DFT results

PBEsol+SOC gives Cr2PdSe6 (P-31m) (at p = 2 GPa) a total magnetic moment per atom of 0.51 μB/atom. PBEsol gives Pb2CoTeO6 (R-3) (+3.6% strain along [0001], no Poisson relaxation) a total magnetic moment per atom of 0.30 μB/atom.